DFT results

* Bi4AsO4I [C2/m], uniaxial strain ε = +0.75% along [100]: PBEsol+D3(BJ) energy relative to the unstrained cell 0.324 meV/atom, uniaxial stress, positive in tension 0.714 GPa
* Si3Sb4 [P6_3/m], uniaxial strain ε = +1.5% along [1-100]: DFT-PBEsol energy relative to the unstrained cell 0.805 meV/atom, uniaxial stress, positive in tension 0.576 GPa
* vacancy-ordered double perovskite Cs2SnCl6, (001) biaxial strain, ε = -3%: CHGNet 0.3.0 (machine-learned potential) energy relative to the unstrained cell 2.204 meV/atom, mean in-plane stress, positive in tension -0.382 GPa
* Lu2Si2O7 [C2/m], +2.4% uniaxial strain along [100]: DFT-PBEsol energy relative to the unstrained cell 4.786 meV/atom, uniaxial stress, positive in tension 5.304 GPa
* Cd4TeS3 [P-43m], uniaxial strain ε = +0.8% along [111]: PET-MAD-S 1.6+D3(BJ) (machine-learned potential) energy relative to the unstrained cell 0.330 meV/atom, uniaxial stress, positive in tension 0.471 GPa
* Ge3Si3N8 [Pm], -3% biaxial strain in (001), no Poisson relaxation: DFT-PBE energy relative to the unstrained cell 36.02 meV/atom, mean in-plane stress, positive in tension -16.50 GPa
* Ni9GaAl2 [P4/mmm], +3% uniaxial deformation along [100], cell otherwise fixed: SevenNet-l3i5 (machine-learned potential) energy relative to the unstrained cell 7.470 meV/atom, uniaxial stress, positive in tension 6.869 GPa
* InGaAsSb [P3m1], [0001], [1-100] shear strain component = +3%: optB88-vdW energy relative to the unstrained cell 1.659 meV/atom, shear stress 0.601 GPa
* wurtzite AlN [P6_3mc], (11-20) biaxial strain, ε = -4.5%: PBE+D3(BJ) energy relative to the unstrained cell 48.05 meV/atom, mean in-plane stress, positive in tension -15.67 GPa
* Ru3Rh2Al5 [P4/mmm], (100) biaxial strain, ε = -1%: SevenNet-0 (machine-learned potential) energy relative to the unstrained cell 2.086 meV/atom, mean in-plane stress, positive in tension -2.353 GPa
* Sc2AgGeN4 [P-6m2], +2.25% shear strain between [0001] and [11-20]: DFT-PBE energy relative to the unstrained cell 1.341 meV/atom, shear stress 1.419 GPa
* GaAlN2 [P3m1], (11-20) biaxial strain, ε = -1.6%: DFT-PBE energy relative to the unstrained cell 6.829 meV/atom, mean in-plane stress, positive in tension -6.110 GPa